| crystal | space group | case | method | valence band maximum below the vacuum level [eV] |
|---|---|---|---|---|
| Ag<sub>2</sub>Al<sub>2</sub>SeTe<sub>3</sub> | C2, monoclinic | (1 1 0)-oriented surface, Ag-terminated, with Te beneath, from the bulk band edges | r2SCAN+rVV10 | 5.38 |
| AgFeO<sub>8</sub>S<sub>2</sub> | C2/m, monoclinic | (1 1 0)-oriented surface, O-terminated, with S and O beneath, from the bulk band edges | r2SCAN+U | 8.85 |
| PRhSb | P2<sub>1</sub>/c, monoclinic | (0 1 0)-oriented surface, SbP-terminated, with Rh beneath, from the bulk band edges | r²SCAN | 5.27 |
| Cd<sub>2</sub>Mg<sub>2</sub>Se<sub>3</sub>Te | C2, monoclinic | (0 0 1)-oriented surface, terminated by half a layer of Cd, with Te beneath, from the bulk band edges | HSE | 6.31 |
| GeTe<sub>2</sub> | I-42d, tetragonal | (0 0 1)-oriented surface, terminated by 2 Te, with Ge beneath, from the bulk band edges | r2SCAN+rVV10 | 5.14 |
| hexagonal elpasolite AlCs<sub>2</sub>F<sub>6</sub>Na | - | (10-11)-oriented surface, terminated by 2.5 F (out of 3 F), with Cs beneath, from the bulk band edges | HSE | 8.84 |
| wurtzite CuH | - | (10-10)-oriented surface, CuH-terminated, with CuH beneath, from the bulk band edges | r²SCAN | 4.57 |
| BiPSr<sub>3</sub> | Pnma, orthorhombic | (0 1 0)-oriented surface, terminated by half a layer of SrBi, with Sr beneath, from the bulk band edges | r2SCAN+rVV10 | 3.80 |
| C<sub>8</sub>H<sub>8</sub>Br<sub>2</sub>CoN<sub>2</sub>S<sub>2</sub> | C2/c, monoclinic | (0 1 0)-oriented surface, terminated by 2 Br, with 4 H beneath, from the bulk band edges | r2SCAN+rVV10 | 6.02 |
| Hg2SnS2Br2 | P21/c | (100) surface, ending in Br over Hg, from the bulk band edges | r2SCAN+rVV10 | 6.12 |
| Hg<sub>4</sub>MgTe<sub>5</sub> | I-4m2, tetragonal | (1110)-oriented surface, Hg4MgTe5-terminated, with Hg4MgTe5 beneath, from the bulk band edges | HSE | 5.40 |
| Ga<sub>2</sub>GeSe | I-42d, tetragonal | (0 0 1)-oriented surface, terminated by half a layer of Ga, with GeSe beneath, from the bulk band edges | r²SCAN | 4.86 |